Simulation summary

formula & symmetry & theory & remark & ΔE_mix vs. P4/mmm BaSrHf2O6 and P4/mmm PbSrHf2O6 [meV per atom] \\
\hline
Ba1 Hf4 O12 Pb1 Sr2 & P4/mmm & PBEsol & doubtful: it includes the strain energy of another functional's geometry & -0.351 \\